Simulation summary

We ran r²SCAN on LiPbPuO$_5$ in C2/c and found that its Pu spin moment magnitude (with SOC) is 0.98 μB.